Computed values

At the HSE06 level, Pt on Si's site in zinc-blende SiGe [F-43m] (an ordered alloy, charge +1, spin 1/2, about C3v symmetry, nucleus: Ge with 4 Si at 2.40 to 2.41 Å, 6.12 Å from the atom with the most spin, mean of 3 alike) (remark: sensitive to the k-mesh; the isotropic part lacks core polarization) shows an isotropic ⁷³Ge hyperfine coupling a of -3.98 MHz and an axial ⁷³Ge hyperfine coupling b (A∥ = a + 2b) of -0.90 MHz. At the HSE06 level, a substitutional ruthenium dopant in Ge-I (at the measured lattice, charge -1, spin 1/2, about C3v symmetry, nucleus: Ge with 4 Ge at 2.45 Å, 4.08 Å from the atom with the most spin, mean of 3 alike) (remark: sensitive to the k-mesh; rough, as it's sensitive to the k-mesh; the isotropic part lacks core polarization) shows an isotropic ⁷³Ge hyperfine coupling a of -40.4 MHz and an axial ⁷³Ge hyperfine coupling b (A∥ = a + 2b) of -1.44 MHz. According to r2SCAN on HSE06 geometries, Hg on Ge's site in rutile GeO2 [P42/mnm] (charge -1, spin 1/2, about D2h symmetry, nucleus: Ge with 6 O at 1.83 to 1.94 Å, 2.93 Å from the atom with the most spin, mean of 2 alike) (remark: the isotropic part lacks core polarization) has an isotropic ⁷³Ge hyperfine coupling a of 8.53 MHz and an axial ⁷³Ge hyperfine coupling b (A∥ = a + 2b) of -0.18 MHz. At the r2SCAN on HSE06 geometries level, a defect pair of a germanium atom occupying a silicon lattice site and a germanium atom occupying a silicon lattice site in β-Si<sub>3</sub>N<sub>4</sub> [P6<sub>3</sub>/m] (charge -1, spin 1/2, about C1 symmetry, nucleus: Ge with 4 N at 1.87 to 1.93 Å, part of the defect and with the most spin) (remark: this charge is never the stable one; the isotropic part lacks core polarization) shows an isotropic ⁷³Ge hyperfine coupling a of -586 MHz and an axial ⁷³Ge hyperfine coupling b (A∥ = a + 2b) of -11.1 MHz. At the PBEsol on HSE06 geometries level, a defect pair of a hafnium atom occupying an aluminum lattice site and a germanium atom occupying an aluminum lattice site in α-Al<sub>2</sub>O<sub>3</sub> [R-3c] (charge +1, spin 1/2, about C3 symmetry, nucleus: Ge with 3 O at 1.83 Å, part of the defect and with the most spin) (remark: this charge is never the stable one; the isotropic part lacks core polarization) shows an isotropic ⁷³Ge hyperfine coupling a of -1036 MHz and an axial ⁷³Ge hyperfine coupling b (A∥ = a + 2b) of -10.0 MHz. At the r2SCAN on HSE06 geometries level, a defect pair of a sulfur atom occupying an oxygen lattice site and a germanium atom occupying a silicon lattice site in α-quartz SiO<sub>2</sub> (charge -1, spin 1/2, about C1 symmetry, nucleus: Ge with 3 O at 1.81 to 1.84 Å and 1 S at 2.39 Å, part of the defect and with the most spin) (remark: a lower, rearranged state exists; the isotropic part lacks core polarization) shows an isotropic ⁷³Ge hyperfine coupling a of -711 MHz and an axial ⁷³Ge hyperfine coupling b (A∥ = a + 2b) of -11.2 MHz.